First-principles data

compound, symmetry, case, theory, remark, energy of formation [eV]
In5AlP5As, "Cm, #8", "neutral antisite aluminum on the indium sublattice (site 5 of 5), 36-atom supercell, elemental reference states", r2SCAN, -, -0.57
Cd4SeTe3, "P-4m2, #115", "neutral selenium monovacancy, 32-atom supercell, elemental reference states", PBEsol, -, 2.56
LaYIn6, "P-6m2, #187", "neutral indium monovacancy (site 1 of 2), 24-atom supercell, elemental reference states", MACE-MPA-0 (machine-learned potential), -, 1.00
ScRh4Ga3, "Pmmm, #47", "neutral antisite rhodium on the gallium sublattice (next to 4 Ga, 8 Rh and 2 Sc), 32-atom supercell, elemental reference states", PET-OMAD-S (machine-learned potential), -, 1.63
Ca2Mg3La, P4/mmm, "neutral Ca vacancy, 72-atom cell, from the pure elements", r2SCAN, -, 1.52
ScRh3B2, "P6/mmm, #191", "neutral scandium monovacancy, 36-atom supercell, elemental reference states", BEEF-vdW, doubtful: it includes the strain energy of another functional's geometry, 3.40
PtSTe, "C2/m, #12", "neutral platinum monovacancy, 36-atom supercell, elemental reference states", r²SCAN+D3(BJ)-ATM, doubtful: it includes the strain energy of another functional's geometry, 2.61
Sc2ZrCoCu2Al3, Amm2, "neutral Cu-on-Sc antisite, 36-atom cell, from the pure elements", r²SCAN+rVV10, doubtful: it includes the strain energy of another functional's geometry, 2.07
Ca2MnWO6, P21/c, "neutral O interstitial, 40-atom cell, from the pure elements", r2SCAN, not the ground state, 0.25
Ta6NbMo, Cmmm, "neutral Nb-on-Mo antisite, 32-atom cell, from the pure elements", PET-OMAD-S (machine-learned potential), -, 0.22
ScAg8, "I4/mmm, #139", "neutral antisite scandium on the silver sublattice (next to 11 Ag and 1 Sc), supercell of 27 atoms, under silver-rich conditions", r2SCAN, -, 0.05
MnZrO3, R3c, "neutral Zr-on-Mn antisite, 40-atom cell, from the pure elements", r2SCAN, doubtful: two programs disagree under PBEsol, -0.45
ZrPdSi, "Pnma, #62", "neutral silver interstitial, 24-atom supercell, elemental reference states", HSE06, doubtful: it includes the strain energy of another functional's geometry, 6.24
HfZrS4, C2/c, "neutral Zr vacancy, 36-atom cell, from the pure elements", r²SCAN+D3(BJ)-ATM, doubtful: it includes the strain energy of another functional's geometry, 9.21
TiCo8, "I4/mmm, #139", "neutral cobalt monovacancy (next to 10 Co and 2 Ti), supercell of 27 atoms, under titanium-rich conditions", r2SCAN, doubtful, 1.47
Mn3Ir, "Pm-3m, #221", "neutral carbon interstitial, supercell of 32 atoms, under manganese-rich conditions", AM05, doubtful: it includes the strain energy of another functional's geometry, -1.15